Calculated properties

According to PBEsol, Al1 Fe3 N4 [R3m] (+2.4% isotropic strain within the (0001) plane) has a V/N of 10 Å³/atom.

At the WC level, C1 In2 S1 [I-42d] shows a V/N of 20 Å³/atom.

According to PBEsol+D3, Hg5 Mg1 S2 Te4 [P3m1] (+1.2% isotropic strain within the (0001) plane) has a V/N of 30 Å³/atom.

At the PBEsol level, Pb2 S1 Sn1 Te2 [C2/c] (remark: doubtful: it relaxed to a cell whose proportions differ from the given one's by over 8%) shows a V/N of 30 Å³/atom.

According to r²SCAN, Cr8 Ta1 Zr3 [R3m] has a V/N of 15 Å³/atom.

At the r²SCAN level, Zr2PdSi2 [Immm] shows a V/N of 17 Å³/atom.

According to r²SCAN, Ag4CdHgBr8 [Amm2] has a V/N of 32 Å³/atom.

At the PBEsol level, Ca6 Ga2 O1 [Fm-3m] shows a V/N of 25 Å³/atom.

At the PBEsol level, anti-CdI2-type Ti2O [P-3m1] (-3% uniaxial strain along [1-100]) shows a V/N of 12 Å³/atom.

According to rev-vdW-DF2, InSeCl7 [P1] (at 2 GPa) has a V/N of 25 Å³/atom.

According to mBEEF, Sc4CoPt2Pd [R-3m] has a V/N of 17 Å³/atom.

According to MACE-MPA-0 (machine-learned potential), C1 Na4 O1 Sr1 [P-6m2] has a V/N of 22 Å³/atom.